DFT results

Crystal & Space group & System & Method & Remark & Result \\
\hline
C$_4$LaNi$_2$ & I4$_1$/amd & - & PBEsol & - & formation energy 0.61 eV atom⁻¹ \\
As$_2$FeV & Pmc2$_1$ & parallel (FM) spin order & WC & - & calculated E$_g$ 0.00 eV \\
S$_2$Se$_6$TaW$_3$ & P$\bar{6}$m2 & - & v2-sregTM & - & calculated E$_g$ 0.00 eV \\
CdHg3ZnTe5 & R3m & - & r2SCAN & - & formation energy -0.33 eV atom⁻¹ \\
Sn5STe4 & R-3m & - & WC & doubtful: it includes the strain energy of another functional's geometry & formation energy -0.37 eV atom⁻¹ \\
MgNiPt3S5O3 & Cm & - & r²SCAN+rVV10 & - & formation energy -0.66 eV atom⁻¹ \\
TaRu & P4/mmm & +1% biaxial strain in the (100) plane, other dimensions held & TPSS & - & calculated E$_g$ 0.00 eV \\
Al$_3$Fe$_2$ & P$\bar{3}$m1 & - & TASK & not the ground state & net magnetic moment μ 0.88 Bohr magnetons per atom \\
BCU & Cmcm & +1.6% (001) biaxial strain & PBEsol & - & density of states N(E) averaged over approximately E$_F$ ± 0.2 eV 1.185 states/eV per atom; elastic strain energy 8.752 meV/atom; ⟨σ$_∥$⟩ (tension positive) 7.243 GPa \\
BaNb$_6$O$_{16}$ & Amm2 & - & r²SCANh & - & calculated minimum direct band gap 3.651 eV \\
BiLaO$_6$Pb$_2$ & C2/m & - & r2SCAN & - & CBM effective mass 0.50 m_e \\
Al$_8$Fe$_4$La & I4/mmm & -0.75% (001) biaxial strain & r²SCAN+rVV10 & doubtful & elastic strain energy 1.526 meV/atom; ⟨σ$_∥$⟩ (tension positive) -2.086 GPa \\
MoSe$_3$Te$_3$W$_2$ & P3m1 & external pressure of 3 GPa & r²SCAN-L & - & density of states N(E) averaged over approximately E$_F$ ± 0.2 eV 0.358 states/eV per atom \\
SnTaTe$_6$Ti & P3m1 & - & optB88-vdW & doubtful: it includes the strain energy of another functional's geometry & formation energy -0.32 eV atom⁻¹ \\
Hg$_4$Pb$_4$S$_3$Se$_2$Te$_3$ & Pm & - & r2SCAN & - & calculated E$_g$ 0.00 eV \\
Br$_2$ClK$_3$ & P$\bar{3}$m1 & - & PBEsol & - & formation energy -1.90 eV atom⁻¹ \\